First-principles data

With MGGAC, we obtain for a two-dimensional structure of Hf2ZrS4Se2 in #5 (1 monolayer) an ionization energy of 6.85 eV.
With r2SCAN, we obtain for a two-dimensional structure of AlTe an ionization energy of 5.26 eV.
With HSEsol, we obtain for Cs2ZrCl4Br2 (110) in #12 (12.7 Å slab) an ionization energy of 6.88 eV.
With HSE12, we obtain for ordered Cd0.8Hg0.2Se0.2Te0.8 (100) in #44 (9.1 Å slab) an ionization energy of 5.96 eV.